DFT-LDA predicts that Al3AsSb2 [P63mc] has a bulk modulus of 61 GPa.
r²SCAN predicts that Cs3Rb2CuBi2 [R-3m] has a bulk modulus of 14 GPa.
PET-OMAD-S (machine-learned potential) predicts that In3Ga3PAs5 [Cm] has a bulk modulus of 59 GPa.
MACE-MPA-0 (machine-learned potential) predicts that Sc2NiCu6 [C2/m] has a bulk modulus of 104 GPa.
rVV10 predicts that CrAlSe3 [Cmc21] has a bulk modulus of 40 GPa.
PET-OMat-S (machine-learned potential) gives Sn2Si5C6Ge [Cm, monoclinic] a bulk modulus of 152 GPa.
GGA-PBEsol gives MnFe2ZnN [P4/mmm, tetragonal] a bulk modulus of 229 GPa.
r²SCAN gives Sc5SiSeS3 [Cm, monoclinic] a bulk modulus of 94 GPa.
MACE-MPA-0+D3(BJ) (machine-learned potential) gives Cd3Zn5Se4Te4 [R3m, rhombohedral] a bulk modulus of 48 GPa.
HSE gives Sr4PSbCl2 [P2/m, monoclinic] a bulk modulus of 27 GPa.
PET-OMat-S (machine-learned potential) gives Cs3RbPt2Bi4 [Amm2, orthorhombic] a bulk modulus of 14 GPa.
GGA-PBEsol predicts that Hg2Zn3Se5 [Imm2, orthorhombic] has a bulk modulus of 59 GPa.